{"formula": "SrPb2Se3", "sg": "Immm", "xc": "DFT (PBEsol)", "hole effective mass m_h* harmonically averaged over directions [m₀]": 0.223}
{"formula": "Pb2HfZrO6", "sg": "R-3", "xc": "DFT-LDA", "remark": "doubtful: it includes the strain energy of another functional's geometry", "mixing energy relative to PbZrO3 and PbHfO3 in the R-3c structure [meV atom⁻¹]": -0.004}
{"formula": "CoRuCu16", "sg": "C2/m", "xc": "MACE-MPA-0 (machine-learned potential)", "bulk modulus B_0 [GPa]": 139}
{"formula": "SnSi5Ge8", "sg": "Cm", "xc": "DFT (PBEsol)", "remark": "doubtful: the gap is so narrow that the bands may be inverted", "hole effective mass m_h* harmonically averaged over directions [m₀]": 0.108}
{"formula": "A15 Nb3Pt", "sg": "Pm-3n", "case": "substitutional Al on the Nb site, 1 in 24", "xc": "hybrid DFT (HSE06)", "substitutional energy [eV]": -0.67}
{"formula": "TaW3S5Se3", "sg": "P3m1", "case": "substitutional Mo on the W site (site 1 of 3), 1 in 9", "xc": "MACE-MPA-0 (machine-learned potential)", "remark": "doubtful: it includes the strain energy of another functional's geometry", "substitutional energy [eV]": -0.20}
{"formula": "In2Ga6As3PSb4", "sg": "Fmm2", "xc": "DFT (r2SCAN)", "ΔH_f [eV/atom]": -0.30}
{"formula": "Sr2CaWN4", "sg": "Pmn21", "case": "Ta substituting for W, 1 in 4", "xc": "DFT (PBEsol)", "remark": "doubtful", "total spin moment per cell [μ_B]": 0.417, "maximum site-projected spin moment [μ_B]": 0.118}